We ran r²SCAN+rVV10 on Cd2Hg (I4/mmm, tetragonal) and found that its density is 10.66 g cm⁻³, its formation energy ΔE_cp relative to the most competing phases is -3 meV per atom, its cohesive energy (E_coh) is 1.15 eV per atom and its D(E_F) is 0.27 per eV per atom.

When huntite-type Al3B4LuO12 is calculated with DFT (r2SCAN), the density is 4.58 g cm⁻³, the formation energy ΔE_cp relative to the most competing phases is -18 meV per atom and the cohesive energy (E_coh) is 6.74 eV per atom.

We ran DFT (r2SCAN) on Li5Pt3Sb3 (R3m, rhombohedral) and found that its density is 8.45 g cm⁻³, its formation energy ΔE_cp relative to the most competing phases is 111 meV per atom, its cohesive energy (E_coh) is 3.57 eV per atom and its D(E_F) is 0.36 per eV per atom.

When AsHgO4Zn (P-1, triclinic) is calculated with r²SCAN+rVV10, the density is 6.38 g cm⁻³, the formation energy ΔE_cp relative to the most competing phases is 30 meV per atom and the cohesive energy (E_coh) is 3.68 eV per atom.

When SrZn3O4 (P63mc) is calculated with DFT (r2SCAN), the density is 5.26 g cm⁻³ and the cohesive energy (E_coh) is 4.10 eV per atom.

When SnTeTh2 (Fm-3m, cubic) is calculated with DFT (r2SCAN), the density is 10.06 g cm⁻³, the formation energy ΔE_cp relative to the most competing phases is 126 meV per atom, the cohesive energy (E_coh) is 5.20 eV per atom and the D(E_F) is 0.55 per eV per atom.

When AsNa2SbSe4 (P1, triclinic) is calculated with r²SCAN+rVV10, the density is 4.37 g cm⁻³, the formation energy ΔE_cp relative to the most competing phases is 9 meV per atom and the cohesive energy (E_coh) is 3.05 eV per atom.

We ran DFT (r2SCAN) on orthopyroxene magnesium metagermanate and found that its density is 4.27 g cm⁻³, its formation energy ΔE_cp relative to the most competing phases is 6 meV per atom and its cohesive energy (E_coh) is 5.17 eV per atom. In the lab, MgGeO3 (ilmenite, R-3) shows a density of 4.97 g/cm³.

We ran r²SCAN+rVV10 on Ti2CSb2 (R-3m) and found that its density is 6.34 g cm⁻³, its formation energy ΔE_cp relative to the most competing phases is 121 meV per atom, its cohesive energy (E_coh) is 5.18 eV per atom and its D(E_F) is 0.54 per eV per atom.

We ran DFT (r2SCAN) on GaH4Rb (I41/amd, tetragonal) and found that its density is 2.70 g cm⁻³, its formation energy ΔE_cp relative to the most competing phases is 7 meV per atom and its cohesive energy (E_coh) is 2.41 eV per atom.

We ran r²SCAN+rVV10 on Mg5O18Ta4Zn3 (P3, trigonal) and found that its density is 6.85 g cm⁻³ and its formation energy ΔE_cp relative to the most competing phases is 10 meV per atom.

When RuZr5 (P4/mmm, tetragonal) is calculated with r²SCAN+rVV10, the density is 7.33 g cm⁻³, the formation energy ΔE_cp relative to the most competing phases is 47 meV per atom, the cohesive energy (E_coh) is 6.29 eV per atom and the D(E_F) is 0.93 per eV per atom.

We ran DFT (r2SCAN) on Ga4Yb (C2/m, monoclinic) and found that its density is 7.76 g cm⁻³, its formation energy ΔE_cp relative to the most competing phases is -7 meV per atom, its cohesive energy (E_coh) is 3.10 eV per atom and its D(E_F) is 0.24 per eV per atom.

We ran DFT (r2SCAN) on B4FeIr (Pmm2, orthorhombic) and found that its density is 9.43 g cm⁻³, its formation energy ΔE_cp relative to the most competing phases is 59 meV per atom, its cohesive energy (E_coh) is 6.21 eV per atom and its D(E_F) is 0.35 per eV per atom.

We ran DFT (r2SCAN) on tau-MnAl (P4/mmm) and found that its density is 4.90 g cm⁻³, its formation energy ΔE_cp relative to the most competing phases is -66 meV per atom, its cohesive energy (E_coh) is 3.73 eV per atom and its D(E_F) is 0.36 per eV per atom. When MnAl (τ (L1_0), P4/mmm) is measured, the density is 5.2 g/cm³.

When indium monobromide (InBr) (Cmcm, orthorhombic) is calculated with r²SCAN+rVV10, the density is 5.20 g cm⁻³ and the cohesive energy (E_coh) is 2.81 eV per atom. In the lab, it shows a density of 4.96 g/cm³ (orthorhombic, 298 K).

We ran DFT (r2SCAN) on AlReW (P4/nmm, tetragonal) and found that its density is 14.77 g cm⁻³, its formation energy ΔE_cp relative to the most competing phases is 172 meV per atom, its cohesive energy (E_coh) is 6.46 eV per atom and its D(E_F) is 0.46 per eV per atom.

When CdPdYb (P-62m, hexagonal) is calculated with DFT (r2SCAN), the density is 10.05 g cm⁻³, the formation energy ΔE_cp relative to the most competing phases is -31 meV per atom, the cohesive energy (E_coh) is 3.09 eV per atom and the D(E_F) is 0.63 per eV per atom.

We ran r²SCAN+rVV10 on SrTa2Cl12 (I-42d) (no spin) and found that its density is 3.07 g cm⁻³ and its cohesive energy (E_coh) is 4.16 eV per atom.

When C2HgIr2La3 (Pmmm, orthorhombic) is calculated with r²SCAN+rVV10, the density is 9.93 g cm⁻³, the formation energy ΔE_cp relative to the most competing phases is -31 meV per atom, the cohesive energy (E_coh) is 6.12 eV per atom and the D(E_F) is 0.39 per eV per atom.

We ran DFT (r2SCAN) on BCa4N4Ni (P4/mmm, tetragonal) and found that its density is 3.25 g cm⁻³, its cohesive energy (E_coh) is 4.92 eV per atom and its D(E_F) is 0.211 per eV per atom.

When AlCs2F6Li (P-3m1, trigonal) is calculated with r²SCAN+rVV10, the density is 4.30 g cm⁻³, the formation energy ΔE_cp relative to the most competing phases is -12 meV per atom and the cohesive energy (E_coh) is 4.73 eV per atom.

When CuHfSe3Tl (Cmcm, orthorhombic) is calculated with DFT (r2SCAN), the density is 7.91 g cm⁻³, the formation energy ΔE_cp relative to the most competing phases is -12 meV per atom and the cohesive energy (E_coh) is 4.32 eV per atom.

When barium sulphate (BaSO4) (I41/amd, tetragonal) is calculated with DFT (r2SCAN), the density is 4.48 g cm⁻³, the formation energy ΔE_cp relative to the most competing phases is 38 meV per atom and the cohesive energy (E_coh) is 5.14 eV per atom. As measured, BaSO4 (Pnma) has a cohesive energy of 2929 kJ/mol (298.15 K, enthalpy of atomisation at 298 K). As measured, BaSO4 (rhombic, Pnma) has a density of 4.5 g/cm³.